[DFT-r2SCAN] Ni-Rh compound Ni3Rh4 (Cm): magnetic moment = 0.64 μB per atom
[DFT-r2SCAN] BaCuRuF7 (Cc): magnetic moment = 0.20 μB per atom
[r2SCAN+rVV10] CeYH2I4 (P-6m2): magnetic moment = 0.12 μB per atom
[r2SCAN+U+rVV10] V3SeBr7 (Cm): magnetic moment = 0.55 μB per atom
[r2SCAN+U] Bi2MnSnO6 (bismuth manganese tin oxide) (R3): magnetic moment = 0.00 μB per atom
[DFT-r2SCAN] YbRh3C (ytterbium rhodium carbide) (Pm-3m): magnetic moment = 0.00 μB per atom
[r2SCAN+U] Cs3TlNi2F9 (P-3m1): magnetic moment = 0.00 μB per atom
[DFT-r2SCAN] NiPt(CN)6 (Fm-3m): magnetic moment = 0.00 μB per atom
[DFT-r2SCAN] Mn2IrPt5 (Pbam): magnetic moment = 1.06 μB per atom
[r2SCAN+rVV10] Ca6In2NSe (Fm-3m): magnetic moment = 0.00 μB per atom
[DFT-r2SCAN] CoIr (I41/amd): magnetic moment = 0.94 μB per atom
[DFT-r2SCAN] UNi2P2 (uranium nickel phosphide) (I4/mmm): magnetic moment = 0.00 μB per atom